CCSD(T)//ωB97X-D3(BJ) predicts that the electron-induced cleavage of a free Te(SiH3)2 molecule into neutral Te(SiH3), the SiH3⁺ fragment ion and 2 outgoing electrons (remark: not checked against measurements) has a thermochemical reaction threshold ΔE(0 K) of 10.74 eV.
PBE0-D3(BJ)//ωB97X-D3(BJ) predicts that the gas-phase dissociative ionization e⁻ + Ru(allyl)Cl(CO)3 → Ru(allyl)Cl(CO)2⁺ + CO + 2 e⁻ (remark: not checked against measurements) has a thermochemical reaction threshold ΔE(0 K) of 9.77 eV.
ωB97M-V//ωB97X-D3(BJ) predicts that the gas-phase dissociative ionization e⁻ + InH3(OMe2) → InH3 + Me2O⁺ + 2 e⁻ (remark: not checked against measurements) has a thermochemical reaction threshold ΔE(0 K) of 10.31 eV.
r2SCAN-D4//ωB97X-D3(BJ) gives the dissociative attachment process e + SiO2 → O⁻ + SiO in the gas phase (remark: not checked against measurements) a thermochemical reaction threshold ΔE(0 K) of 3.09 eV.
CCSD(T)//ωB97X-D3(BJ) predicts that the gas-phase dissociative electron attachment e⁻ + Rh(CNMe) → Rh⁻ + CNMe (CNMe: methyl isocyanide) (remark: not checked against measurements; some of this molecule's thresholds have a large triples correction; an atom's spin-orbit lowering may be too small) has a thermochemical reaction threshold ΔE(0 K) of 1.01 eV.
r2SCAN-D4//ωB97X-D3(BJ) gives the dissociative attachment process e + PbH4 → H⁻ + PbH3 in the gas phase (remark: not checked against measurements) a thermochemical reaction threshold ΔE(0 K) of 2.05 eV.
r2SCAN-D4//ωB97X-D3(BJ) gives O-atom loss on electron ionization of gaseous Mo(O)H (products: MoH⁺ + O + 2 e⁻) (remark: not checked against measurements) a thermochemical reaction threshold ΔE(0 K) of 13.84 eV.
ωB97M-V//ωB97X-D3(BJ) gives the gas-phase dissociative ionization e⁻ + B(OiPr)2 → B(OiPr)⁺ + OiPr + 2 e⁻ (remark: not checked against measurements) a thermochemical reaction threshold ΔE(0 K) of 12.16 eV.
r2SCAN-D4//ωB97X-D3(BJ) predicts that the gas-phase dissociative ionization e⁻ + Ta(vinyl)F4 → Ta(vinyl)F3 + F⁺ + 2 e⁻ (remark: not checked against measurements) has a thermochemical reaction threshold ΔE(0 K) of 23.67 eV.
r2SCAN-D4//ωB97X-D3(BJ) gives the gas-phase dissociative electron attachment e⁻ + SiF4(NMe3) → SiF3(NMe3) + F⁻ (remark: not checked against measurements) a thermochemical reaction threshold ΔE(0 K) of 3.31 eV.
r2SCAN-D4//ωB97X-D3(BJ) gives the gas-phase dissociative ionization e⁻ + SeMe(SMe) → Se(SMe) + CH3⁺ + 2 e⁻ (remark: not checked against measurements) a thermochemical reaction threshold ΔE(0 K) of 12.18 eV.
r2SCAN-D4//ωB97X-D3(BJ) predicts that the gas-phase dissociative electron attachment e⁻ + AlCl3 → AlCl2 + Cl⁻ (remark: not checked against measurements) has a thermochemical reaction threshold ΔE(0 K) of 1.29 eV.
CCSD(T)//ωB97X-D3(BJ) gives the gas-phase dissociative electron attachment e⁻ + TeH(OMe) → TeH + OCH3⁻ (remark: not checked against measurements) a thermochemical reaction threshold ΔE(0 K) of 0.53 eV.
CCSD(T)//ωB97X-D3(BJ) gives dissociative ionization of gaseous AsBr by electron impact to give As + Br⁺ + 2 e⁻ (remark: not checked against measurements) a thermochemical reaction threshold ΔE(0 K) of 14.13 eV.
PBE0-D3(BJ)//ωB97X-D3(BJ) gives the gas-phase dissociative electron attachment e⁻ + GeMe3(OSiH3) → GeMe2(OSiH3) + CH3⁻ (remark: not checked against measurements) a thermochemical reaction threshold ΔE(0 K) of 3.42 eV.
PBE0-D3(BJ)//ωB97X-D3(BJ) predicts that the gas-phase ion-pair formation e⁻ + Ge(allyl)Cl3 → GeCl3⁻ + allyl⁺ + e⁻ (remark: not checked against measurements) has a thermochemical reaction threshold ΔE(0 K) of 6.99 eV.
r2SCAN-D4//ωB97X-D3(BJ) gives the gas-phase ion-pair formation e⁻ + Ir(EtCp)(cod) → Ir(cod)⁺ + EtCp⁻ + e⁻ (cod: 1,5-cyclooctadiene) (remark: not checked against measurements) a thermochemical reaction threshold ΔE(0 K) of 9.02 eV.
PBE0-D3(BJ)//ωB97X-D3(BJ) gives the gas-phase dissociative electron attachment e⁻ + Zr(MeCp)2 → Zr(MeCp) + MeCp⁻ (remark: not checked against measurements; a ground state's spin is unsure) a thermochemical reaction threshold ΔE(0 K) of 3.11 eV.
CCSD(T)//ωB97X-D3(BJ) gives the dissociative attachment process e + AsO2I → O⁻ + AsOI in the gas phase (remark: not checked against measurements) a thermochemical reaction threshold ΔE(0 K) of 1.69 eV.
ωB97M-V//ωB97X-D3(BJ) predicts that the gas-phase dissociative ionization e⁻ + Fe(acac) → Fe + acac⁺ (rearranged) + 2 e⁻ (acac: acetylacetonato) (remark: not checked against measurements; a ground state's spin is unsure) has a thermochemical reaction threshold ΔE(0 K) of 11.50 eV.
r2SCAN-D4//ωB97X-D3(BJ) gives the dissociative attachment of a free electron to RhCl2 (gas phase, products RhCl⁻ and Cl) (remark: not checked against measurements) a thermochemical reaction threshold ΔE(0 K) of 1.83 eV.
PBE0-D3(BJ)//ωB97X-D3(BJ) predicts that the dissociative attachment process e + TaH2Cl3 → Cl⁻ + TaH2Cl2 in the gas phase (remark: not checked against measurements) has a thermochemical reaction threshold ΔE(0 K) of 0.68 eV.
CCSD(T)//ωB97X-D3(BJ) gives the gas-phase dissociative electron attachment e⁻ + InMeBr2 → InMeBr + Br⁻ (remark: not checked against measurements) a thermochemical reaction threshold ΔE(0 K) of 0.16 eV.
r2SCAN-D4//ωB97X-D3(BJ) gives the gas-phase dissociative electron attachment e⁻ + ZnEt(OiPr) → Zn(OiPr)⁻ + C2H5 (remark: not checked against measurements) a thermochemical reaction threshold ΔE(0 K) of 1.09 eV.
PBE0-D3(BJ)//ωB97X-D3(BJ) gives the gas-phase dissociative electron attachment e⁻ + TaCpCl4 → TaCl4 + Cp⁻ (remark: not checked against measurements) a thermochemical reaction threshold ΔE(0 K) of 1.17 eV.
B2GP-PLYP-D3(BJ)//ωB97X-D3(BJ) gives the gas-phase ion-pair formation e⁻ + TaEtCl2 → TaCl2⁻ + C2H5⁺ + e⁻ (remark: not checked against measurements; a ground state's spin is unsure) a thermochemical reaction threshold ΔE(0 K) of 9.41 eV.
B2GP-PLYP-D3(BJ)//ωB97X-D3(BJ) predicts that the electron-induced dipolar dissociation of gaseous SiBrI into Br⁻ and SiI⁺ (remark: not checked against measurements) has a thermochemical reaction threshold ΔE(0 K) of 7.49 eV.
ωB97M-V//ωB97X-D3(BJ) predicts that the gas-phase dissociative electron attachment e⁻ + InMe2(OSiH3) → InMe(OSiH3)⁻ + CH3 (remark: not checked against measurements) has a thermochemical reaction threshold ΔE(0 K) of 0.64 eV.
B2GP-PLYP-D3(BJ)//ωB97X-D3(BJ) gives the gas-phase dissociative ionization e⁻ + Si(NMe2)2(OMe) → Si(NMe2)2 + OCH3⁺ (rearranged) + 2 e⁻ (remark: not checked against measurements) a thermochemical reaction threshold ΔE(0 K) of 10.11 eV.
r2SCAN-D4//ωB97X-D3(BJ) gives the gas-phase dissociative electron attachment e⁻ + ZnMe(nBu) → Zn(nBu) + CH3⁻ (remark: not checked against measurements) a thermochemical reaction threshold ΔE(0 K) of 3.02 eV.
ωB97M-V//ωB97X-D3(BJ) predicts that the gas-phase dissociative electron attachment e⁻ + RhCp(CO)(CNMe) → RhCp(CO) + CNMe⁻ (as loosely held pieces) (CNMe: methyl isocyanide) (remark: not checked against measurements; a ground state's spin is unsure) has a thermochemical reaction threshold ΔE(0 K) of 2.43 eV.
CCSD(T)//ωB97X-D3(BJ) gives I-atom loss on electron ionization of gaseous SiBr2I (products: SiBr2⁺ + I + 2 e⁻) (remark: not checked against measurements) a thermochemical reaction threshold ΔE(0 K) of 10.61 eV.